First-principles data

Compound  Symmetry  System  Theory  ΔE_f [eV]
monoclinic Ir2 Pd1 Pt1 Si4  Pm, #6  neutral V_Pt defect, 32-atom cell, from the pure elements  GGA-PBEsol  2.55